First-principles data

- reaction Ru(EtCp)2* + O* → Ru(cyclo[C(CH2CH3)CCHCHCH])(EtCp)* + OH* on Ru(10-15): RPBE//rev-vdW-DF2 E$_{TS}$ − E$_{IS}$, with the reactants adsorbed separately as the initial state 1.22 eV
- reaction Rh(C2H4)2(Cp)* + O* → Rh(C2H4)2* + cyclo[CH(O)CHCHCHCH]* on Rh(111): rev-vdW-DF2 (remark: this method missed its lab check; the barrier may be too low, as DFT didn't follow the whole path; a lower minimum lies just before the saddle; only an estimate, as no saddle converged) E$_{TS}$ − E$_{IS}$, with the reactants adsorbed separately as the initial state 0.63 eV
- elementary step MoOCl$_{3}$* + Zn* → MoOCl$_{2}$* + ZnCl* on Mo(110): rev-vdW-DF2 (remark: this method missed its lab check; only an estimate, as no saddle converged) E$_{TS}$ − E$_{IS}$, with the reactants adsorbed separately as the initial state 0.72 eV
- elementary step CH$_{3}$OH* + Cl* → CH$_{3}$O* + HCl* on Ni(111): rev-vdW-DF2 (remark: this method missed its lab check) E$_{TS}$ − E$_{IS}$, with the reactants adsorbed separately as the initial state 1.27 eV
- the reaction CH2CCHCH* + O* → CH2CCHC* + OH* on Ir(111): RPBE//rev-vdW-DF2 E$_{TS}$ − E$_{IS}$, with the reactants adsorbed separately as the initial state 1.38 eV
- reaction SiCl* + H* → HCl* + Si* on Si-terminated C49-TiSi2(021) (axes a < c < b): RPBE//rev-vdW-DF2 E$_{TS}$ − E$_{IS}$, with the reactants adsorbed separately as the initial state 1.72 eV